ZrMo3CN3 [#156]; rev-vdW-DF2; density of states N(E) averaged over approximately E_F ± 0.2 eV: 0.383 states/eV per atom
MoN [#194], +2.4% equibiaxial strain in (10-10); r2SCAN; density of states N(E) averaged over approximately E_F ± 0.2 eV: 0.376 states/eV per atom; strain energy: 26.97 meV atom⁻¹; mean biaxial stress (tension positive): 17.34 GPa
Nb6Pt3Cu2Ni [#12]; r2SCAN+rVV10; mean atomic volume: 15.3 Å3/atom
BaAlGaSiSe6 [#1]; r2SCAN; mean atomic volume: 26.9 Å3/atom